DFT results

r2SCAN meta-GGA gives a (111)-oriented surface of L12 Fe3Ge a work function of 4.7 eV.
DFT (PBEsol) gives a (10-13)-oriented surface of hexagonal TiNbN2 [P63/mmc] a work function of 3.3 eV.
r2SCAN meta-GGA predicts that a (110)-oriented surface of tetragonal ScMnRh2 [P4/mmm] has a work function of 4.0 eV.
r2SCAN+rVV10 gives a (21-30)-oriented surface of hexagonal WTe [P63/m] a work function of 5.0 eV.
r2SCAN meta-GGA gives a (010)-oriented surface of orthorhombic Hf2O [Pnnm] a work function of 3.9 eV.
r2SCAN+rVV10 gives a (40-3)-oriented surface of monoclinic PtV2Se6 [C2/m] a work function of 5.3 eV.
r2SCAN meta-GGA gives the (101) surface of Ti2MoC2 [C2/m] a work function of 4.2 eV.
DFT (PBEsol) predicts that a (111)-oriented surface of cubic MnBe3 [Pm-3m] has a work function of 5.3 eV.
r2SCAN meta-GGA gives a (10-14)-oriented surface of rhombohedral BaPt2Au [R-3m] a work function of 3.5 eV.
r2SCAN meta-GGA predicts that a (331)-oriented surface of cubic Laves phase CuBe2 has a work function of 4.4 eV.
r2SCAN+rVV10 gives a (102)-oriented surface of chalcopyrite-type CuPN2 a work function of 5.5 eV.
r2SCAN meta-GGA gives the (110) surface of LiMgPt6 [Fm-3m] a work function of 4.7 eV.